Simulation summary

[ωB97M-V//r2SCAN+rVV10] HfF4 (100) surface, ligand transfer F* + SiCl3(CH3) → Cl* + SiFCl2(CH3), which hands Cl to a top Hf atom (originally bonded to 6 F), 1.52 nm² slab cell (remark: not checked against measurements): relative energy of the most stable bound configuration found, referenced to the separated reactants = -1.26 eV, reaction energy from the most stable bound state found to the separated products = 0.98 eV